Calculations on a sheet of Bi1 Br2 P2 V1 [Pm] (1 monolayer) with PBE+D3(BJ) yield a net spin moment of 0.03 μB/atom.